Simulation summary

With MACE-MPA-0 (machine-learned potential), we obtain for Nb2SrBaO6 [Fm-3m] (remark: without LO-TO splitting) a highest optical phonon frequency at Γ of 657 cm⁻¹.